| Formula | Case | Theory | Remark | Result |
|---|---|---|---|---|
| clean Mo(110) | O atom (bonded to C and Hf) of intact adsorbed Hf(OiPr)4, surface coverage 0.65 nm⁻² | r²SCAN+rVV10 | - | internuclear distance of the oxygen-carbon bond 1.41 angstrom; internuclear distance of the oxygen-hafnium bond 1.93 angstrom; height relative to the topmost heavy atom of the surface before adsorption 4.1 angstrom |
| clean (001)-oriented C54 TiSi2 surface | O atom (in C6O5W; bonded to C, and to Ti of the surface; one of 2 alike) of reacted W(CO)6 (split into C6O5W (on Si and Ti) and O (on Si and Ti)), surface coverage 0.64 nm⁻² | r²SCAN+rVV10 | the thin slab distorts; the surface is metastable, as it has a lower form; other products may be lower | internuclear distance of the oxygen-carbon bond 1.18 angstrom; O–Ti(surf) bond length 2.27 angstrom; height relative to the topmost heavy atom of the surface before adsorption 2.3 angstrom |
| bare anatase TiO2(101) | O atom (bonded to C, and to Ti of the surface; one of 2 alike) of intact adsorbed W(CO)6, coverage 0.86 per nm² | r²SCAN+rVV10 | - | internuclear distance of the oxygen-carbon bond 1.15 angstrom; O–Ti(surf) bond length 2.57 angstrom; height relative to the topmost heavy atom of the surface before adsorption 1.6 angstrom |
| clean Al(111) | O atom (bonded to C and Al, and to Al of the surface) of intact adsorbed AlMe2(OiPr), surface coverage 0.91 nm⁻² | r²SCAN+rVV10 | - | internuclear distance of the oxygen-carbon bond 1.46 angstrom; internuclear distance of the oxygen-aluminum bond 1.85 angstrom; O–Al(surf) bond length 1.87 angstrom; height relative to the topmost heavy atom of the surface before adsorption 2.3 angstrom |
| amorphous SiO2 with 2.1 OSiMe3 and 2.1 OH per nm² | O atom (in C5H10O2; bonded to C, and to Si of the surface) of reacted tBuCOOH (turned into C6H13O2 (with CH3 from the slab, on Si)), coverage 0.69 per nm² | r²SCAN+rVV10 | one small patch, and a learned potential made the glass; the surface is metastable, as it has a lower form; other products may be lower | internuclear distance of the oxygen-carbon bond 1.42 angstrom; O–Si(surf) bond length 1.64 angstrom; height relative to the topmost heavy atom of the surface before adsorption -0.6 angstrom |
| clean Pt(111) | O atom (bonded to C, and to Pt of the surface; accepting an H bond from O) of intact adsorbed acetylacetone (enol), surface coverage 0.94 nm⁻² | r²SCAN+rVV10 | - | internuclear distance of the oxygen-carbon bond 1.37 angstrom; O–Pt(surf) bond length 2.09 angstrom; H-bond distance as acceptor, measured to the H on the donor O 1.55 angstrom; height relative to the topmost heavy atom of the surface before adsorption 2.0 angstrom |
| bare (11-20) face of 4H-SiC | O atom (bonded to C, and to Si of the surface) of intact adsorbed acetylacetone (enol), surface coverage 0.93 nm⁻² | r²SCAN+rVV10 | at best metastable, as a reacted form is lower | internuclear distance of the oxygen-carbon bond 1.41 angstrom; O–Si(surf) bond length 1.67 angstrom; height relative to the topmost heavy atom of the surface before adsorption 1.1 angstrom |